DFT results

compound  symmetry  system  method  lattice constant a [Å]  lattice constant b [Å]  lattice constant c [Å]  density [g/cm³]  mean distance to the nearest neighbour [Å]  shortest distance from Mo to its first shell of neighbours [Å]
W2MoSi6  C222  at 8 GPa  DFT-PBEsol  4.525  7.844  6.529  9.060  2.529  2.538